Simulation summary

| Formula | Symmetry | Case | Functional | Remark | Result |
|---|---|---|---|---|---|
| alpha-GaN | - | Au_Ga defect, spin-polarized, total moment 2 μB at charge state 0 and 1 μB at charge state -1 | DD-r²SCAN | such values missed their lab check | ΔE_rel at q = 0, initial geometry q = -1 0.45 eV; HR factor, q = 0, starting at the q = -1 geometry 17; 1D effective phonon energy ħΩ, charge 0, 0/-1 CCD 19 meV; ΔE_rel at q = -1, initial geometry q = 0 0.46 eV; HR factor, q = -1, starting at the q = 0 geometry 17; 1D effective phonon energy ħΩ, charge -1, 0/-1 CCD 20 meV |
| aqueous cleavage of the Zn-O bond of Zn(OH)(H2O)2-OZn(OH)(H2O)2 (a cluster model of an oxide of In, Ga, Zn or Sn, such as IGZO or ITO) by HF with H3O⁺ | - | 3 additional explicit water molecules, 1 M preassociated etchant, incoming ligand binds to the metal first | ωB97M-V/SMD//B3LYP-D4 | this method missed its lab check; includes the metal's uptake of water; the metal may hold too few waters; forms with a further bridge, which can be much lower, were left out | Gibbs free energy of association of the separated reactants into the reactant complex at 25 °C -99.7 kJ/mol; ΔG_TS1 relative to the sum of the isolated reactants (Zn–F bond making, T = 25 °C) -90.6 kJ/mol; G_rel of the intermediate after coordination of a new non-water ligand to the metal and before bond cleavage (25 °C, reference: separated reactants) -98.2 kJ/mol; ΔG_TS2 relative to the free reactants (Zn-O breaking, T = 25 °C) -72.8 kJ/mol; relative free energy of the product complex (PC) at 25 °C, with the sum of the isolated reactants set to zero -86.5 kJ/mol |
| interstitial H in amorphous In-Ga-Zn-O with an In:Ga:Zn atomic ratio of 2:2:1 | - | simulation cell of 168 atoms, sample ID 8, Fermi level at the conduction band bottom, energies vs. ½H2 | DD-PBE0 | a learned potential made the glass; the activation energy is too high, to judge by measurements | E_f + Em (lowest formation energy, long-range migration barrier), q = +1 0.80 eV |
| native oxide of molybdenum, modeled as amorphous MoO3 with 4.1 OH per nm² | - | reaction O-H* + HfCp2Cl2 → O-Hf(C5H5)2Cl* + HCl (HfCp2Cl2 = dichlorobis(cyclopentadienyl)hafnium), 10 Pa gas pressure, 1.46 nm² cell | transition-state theory on rev-vdW-DF2//r²SCAN+rVV10 | this method missed its lab check on sticking probabilities; from a constrained structure, not a true saddle; one patch of a glass that a learned potential made; with estimated vibrations | log10 of the reaction probability at 250 °C 0.0 |
| intermediate of the gas-phase ligand exchange Cu(Me-amd) + AlCl3 → CuCl + Al(Me-amd)Cl2 | - | singlet, with both the old and the new bonds; Me-amd: N,N'-dimethylacetamidinate | PW6B95-D3(BJ)//ωB97X-D3(BJ) | not checked against measurements | relative enthalpy ΔH at 298 K (isolated reactants taken as zero) -300.2 kJ/mol |
| monoclinic HfO2 | P21/c, #14 | Fe_Hf defect, charge state -1, 5 unpaired electrons | DFT (r2SCAN) | - | smallest eigenvalue of the on-site force-constant matrix of Fe 10.3 eV/Å²; intermediate principal on-site spring constant k_mid of iron 12.6 eV/Å²; Fe self-force constant along the stiffest principal axis 12.9 eV/Å² |
| PF3 adsorbed on Si-terminated tetragonal MoSi2(112) precovered with 15.7 Si per nm² | - | 1.65 nm² cell | optB88-vdW//rev-vdW-DF2 | the same calculation in rev-vdW-DF2 missed its lab check on clean surfaces; the search may have missed a lower arrangement of the layer; the layer is metastable; the clean surface's cell may differ in width | ΔE_ads relative to the clean surface (positive = weaker adsorption) -0.15 eV |
| clean (100) surface of TiN | - | C atom (in C5H5; bonded to H and 2 C, and to Ti of the surface; one of 2 alike) of the adsorbed product of the step RuCp2 → Ru(C5H5)* + C5H5*, adsorbate coverage of 0.86 per nm² | PBEsol ΔSCF on r²SCAN+rVV10 geometries | not checked against measurements; the product may have lower forms | C 1s core-level shift (CLS) referenced to C with one H, 2 C and one Ru as neighbors in the free ruthenocene molecule, with the adsorbate-free substrate's work function added -2.90 eV |
| Ru on W's site beside a vacancy of Se in free-standing monolayer 2H-WSe2 | - | - | hybrid DFT (HSE06) | not checked against measurements | binding energy Eb for neutral pair from neutral constituents (positive = bound) 1.27 eV |
| loss of one O atom from adsorbed CH3CCHC(CH2)O to the Ni/Si-terminated NiSi(111) surface, leaving CH3CCHCCH2* and O* | - | - | optB88-vdW//rev-vdW-DF2 | the same calculation in rev-vdW-DF2 missed its lab check | activation barrier relative to the adsorbed reactant 1.05 eV |
| SiF3/Rh(111) | - | - | RPBE//rev-vdW-DF2 | the same calculation in rev-vdW-DF2 missed its lab check | ΔE_form with HF, SiH4 and H2 gases as the energy reference -4.07 eV |
| 4H-SiC | - | (V_Si + V_C) complex, S = 1/2 defect in 4H, Q = -1, occupying C_k and Si_k, ~Cs symmetry | DD-PBE0 on HSE06 geometries | - | N↑ − N↓ summed over all C atoms 0.96 electrons; N↑ − N↓ summed over all Si atoms 0.04 electrons |